First-principles data

[DFT-PBEsol] As1 In3 Sb2 in I-4m2, (001)-plane biaxial strain: +2.25%: softest optical mode frequency at q = 0 (negative if unstable) = 36.47 cm⁻¹
[DFT-r2SCAN] sodium octafluoroprotactinate(V) (Na3PaF8) in I4/mmm, under uniaxial strain of +1.2% in the [001] direction: softest optical mode frequency at q = 0 (negative if unstable) = 55.03 cm⁻¹, orientationally averaged electronic relative permittivity ε_r,∞ = 2.184, directionally averaged long-wavelength refractive index = 1.478, birefringence Δn (n_e − n_o) = -0.010
[SevenNet-l3i5 (machine-learned potential)] Al2 Bi1 La1 O6 in I-42m: softest optical mode frequency at q = 0 (negative if unstable) = -122.7 cm⁻¹
[rigid-ion Morse (force field)] ordered Sn0.5Ge0.5O2 in Cmmm, under uniaxial strain of +1.2% in the [010] direction: softest optical mode frequency at q = 0 (negative if unstable) = 159.7 cm⁻¹
[DFT-r2SCAN] ordered In1.5Al0.5O3 in R3, (0001)-plane biaxial strain: -3.6%: softest optical mode frequency at q = 0 (negative if unstable) = 141.3 cm⁻¹
[DFT-PBEsol] Al5 N6 Sc1 in C2/m: softest optical mode frequency at q = 0 (negative if unstable) = 250.6 cm⁻¹, orientationally averaged electronic relative permittivity ε_r,∞ = 6.084, directionally averaged long-wavelength refractive index = 2.467
[MACE-MPA-0 (machine-learned potential)] Ga1 Ta1 in Cmmm: softest optical mode frequency at q = 0 (negative if unstable) = 61.41 cm⁻¹
[GFN1-xTB (tight binding)] Mo1 Nb1 S8 W2 in P-6m2: softest optical mode frequency at q = 0 (negative if unstable) = 13.01 cm⁻¹
[DFT-PBE] Hg3 S2 Se1 in P-3m1: softest optical mode frequency at q = 0 (negative if unstable) = -125.5 cm⁻¹
[DFT-PBEsol] Ag1 In1 Li2 in F-43m: softest optical mode frequency at q = 0 (negative if unstable) = 126.7 cm⁻¹
[DFT-PBEsol] TlBiTe2 in R-3m: softest optical mode frequency at q = 0 (negative if unstable) = 53.97 cm⁻¹
[DFT-PBE] indium monosulfide (InS), nanosheet: softest optical mode frequency at q = 0 (negative if unstable) = 42.83 cm⁻¹
[DFT-PBE] Al2 Ni1 Ru1 in P4/mmm, (001)-plane biaxial strain: +0.8%: softest optical mode frequency at q = 0 (negative if unstable) = 154.2 cm⁻¹
[GFN1-xTB (tight binding)] Ga2AlAs3 in P3m1, -1% uniaxial strain along [11-20]: softest optical mode frequency at q = 0 (negative if unstable) = 41.91 cm⁻¹
[PBE+D3(BJ)] Al2AsSb in P3m1: softest optical mode frequency at q = 0 (negative if unstable) = 53.92 cm⁻¹
[PET-OMat-S (machine-learned potential)] ordered Ga0.75In0.25Sb in R3m: softest optical mode frequency at q = 0 (negative if unstable) = 29.17 cm⁻¹